Simulation summary

We ran PBE0-D3(BJ)//ωB97X-D3(BJ) on the gas-phase electron-impact dissociative ionization ZrCl3(OSiH3) + e⁻ → SiH3O⁺ (rearranged) + ZrCl3 + 2e⁻ (remark: not checked against measurements) and found that its thermochemical threshold E_th(0 K) is 11.83 eV.
We ran r2SCAN + defect scattering theory on chlorine displaced off-center from the aluminum lattice site in Al3Pt2 in P-3m1 (Al (1a) site) (remark: not checked against measurements; spin-orbit coupling would change it) and found that its direction-averaged residual resistivity per atomic percent in the dilute limit is 29.3 μΩ cm per at.%, its specific residual resistivity along the a axis (dilute limit) is 23.2 μΩ cm per at.% and its dilute-limit defect resistivity per at.% for current along c is 41.6 μΩ cm per at.%.
When a Ga atom (bonded to 4 O; 3.78 Å from the defect) at an O vacancy holding one H (charge +1; as H on metal; the missing O was bonded to 2 In, 1 Ga and 1 Zn; nearest metals Ga at 1.8 Å, In at 2.2 Å, In at 2.3 Å, Zn at 2.4 Å and In at 3.6 Å) in InGaZnO4 (amorphous, quench rate = 270 K/ps) is calculated with LAK on r2SCAN geometries (remark: such values missed their lab check; a learned potential made the glass), the C_Q(⁷¹Ga) is 12.3 MHz.
We ran r2SCAN on an extra Cu atom in amorphous Zr2Al2O7 (charge -1, Fermi level at mid-gap, mean over cells' lowest sites) (remark: not checked against measurements; a learned potential made the glass; charge or spin leaves the guest in some cells; the glass settled further in some cells) and found that its heat of solution relative to bulk Cu is 3.52 eV and its formation energy with μ_Cu set to the energy of an isolated Cu atom is -0.38 eV.